Calculated properties

According to r²SCAN, cubic ZrPtSi (F-43m, #216) has a formation energy of -1.14 eV/atom.
At the r²SCAN level, B2SeS (P3m1) shows a formation energy of -0.32 eV/atom.
According to rev-vdW-DF2, rhombohedral La2BiI2 (R-3m, #166) has a volume of 39.6 Å³/atom.
Experimentally, CaPb3 (Pm-3m) has a band gap of 0 eV (L1_2, a metal, no gap). At the r2SCAN+rVV10 level, cubic CaPb3 (Pm-3m, #221) shows a calculated band gap of 0.00 eV.
According to r2SCAN+rVV10, orthorhombic Ba2LaRh3Si3 (Pmmn, #59) has a magnetic moment of 0.00 μB/atom.
At the HSE06 defect energies with mass action level, WSe2, doped with 10^19.83 cm⁻³ Nb, grown at 900 °C with anion share 0.3 and 10^−3.5 bar of hydrogen, annealed at 425 °C (remark: in holes, at the solubility limit) shows a log10 of the doping limit per cm³ of 20.89.
According to VASP (r2SCAN), GaAs doped with germanium to a concentration of 1×10¹⁵ cm⁻³ at a strain of +0.4% (remark: the next with an even envelope) has a splitting to the next level of 16.3 meV.
At the r²SCAN level, tetragonal ThRhSbN (P4/nmm, #129) shows a density of 9.85 g/cm³, an energy above competing phases of -54 meV/atom, a cohesive energy of 5.95 eV/atom and a states at Fermi level of 0.51 per eV per atom.
At the PBEsol level, the interface between Ge7Sn and underlying SiGe3 held at −1.2% strain shows a size of the barrier's strain of 4.08 %.
According to r2SCAN+rVV10, rhombohedral TlScSe2 (R-3m, #166) has a magnetic moment of 0.00 μB/atom.
According to r²SCAN, tetragonal CsIr2As2 (I4/mmm, #139) has a density of 9.19 g/cm³, a cohesive energy of 4.70 eV/atom and a states at Fermi level of 0.25 per eV per atom.
At the r²SCAN level, the (001) surface of tetragonal BaNi2Si2 (I4/mmm, #139) (spin-restricted) shows a surface energy of 0.88 J/m2.
According to the study of adsorption in HSE06+D4 (starting from r2SCAN+rVV10's structures), the (001) surface of triclinic InTiSBr5 (P-1, #2) has an adsorption energy of H by HSE06+D4 of -0.12 eV.
According to HSE06, orthorhombic BeNiF6 (Pbca, #61) has a calculated least direct gap of 3.85 eV.
According to r²SCAN, hexagonal WOsB4 (P-6m2, #187) has a formation energy of -0.30 eV/atom.
According to vdW-DF3-opt2, Ca2ZnBr6 (P-31m) has a density of 3.89 g/cm³.